Computed values

At the LDA on r2SCAN+rVV10 geometries level, a substrate-free ZrO<sub>2</sub> film 8 cation layers thick, cut parallel to the (011) plane of the monoclinic P21/c crystal (NH groups replacing surface oxygen one for one, 1 per 38 Å² on each face) (remark: not checked against measurements) shows a surface energy per unit area (mean of both faces, relative to the crystal and free NH3 and H2O at 0 K) of 2.1 J/m2, an energy above the monoclinic bulk (space group P21/c), with NH<sub>3</sub> and H<sub>2</sub>O referenced to the free molecules at 0 K of 629.2 meV per cation and a reaction energy ΔE per replacement of O with NH on the pristine film, consuming NH<sub>3</sub> and releasing H<sub>2</sub>O (negative if favourable) of 1.034 eV.